First-principles data

Formula & Space group & System & Theory & Result \\
\hline
orthorhombic Nb$_{3}$B$_{4}$ & Immm, No. 71 & As in dilute solid solution & r2SCAN meta-GGA & enthalpy of solution of As 2.74 eV; heat of solution of arsenic at its solubility limit 3.31 eV; As-induced volume change per dopant atom 10.4 Å^3 \\
cubic Y$_{3}$Al$_{3}$Cr$_{2}$O$_{12}$ & Ia$\bar{3}$d, No. 230 & - & r2SCAN meta-GGA & bulk modulus 184 GPa \\